First-principles data

Formula & System & Functional & Remark & Quadrupole coupling C_Q of ²H [MHz] & Field-gradient asymmetry η \\
\hline
amorphous InGaZnO4 (cooled at 270 K/ps) & H atom (neighbours Zn at 1.66 Å (which has 3 O), Zn at 1.66 Å (3 O); nearest O at 2.66 and 2.76 Å) at an O vacancy holding one H (charge -1; as H on metal; the missing O was bonded to 1 In and 3 Zn; nearest metals In at 1.6 Å, In at 1.8 Å, Zn at 2.0 Å, Zn at 3.6 Å and In at 3.9 Å) & r²SCAN & such values missed their lab check, which had only other elements; a learned potential made the glass; metals trap two of the electrons, and in HSE06 such forms are almost never as stable as charge +1; includes a lasting rearrangement of the glass & 0.065 & 0.47 \\